Simulation summary

Crystal & Space group & Theory & Result \\
\hline
cubic Ga$_{2}$Cu & Fm$\bar{3}$m, no. 225 & DFT (r2SCAN) & calculated density 7.09 g/cc; energy above the convex hull of competing phases -22 meV atom⁻¹; cohesive energy of the solid 3.29 eV/atom; electronic DOS g(E$_{F}$) 0.29 per eV per atom \\
tetragonal ZnAu$_{6}$Mn & P4/mbm, no. 127 & DFT (r2SCAN) & net magnetization 0.0 μ_B/atom \\
rhombohedral CuGdO$_{3}$ & R$\bar{3}$c, no. 167 & r2SCAN+U & B$_{0}$ 186 GPa \\
orthorhombic Ni$_{5}$HfO$_{10}$B$_{2}$ & Pnma, no. 62 & r2SCAN+U & calculated density 6.17 g/cc; energy above the convex hull of competing phases -2 meV atom⁻¹ \\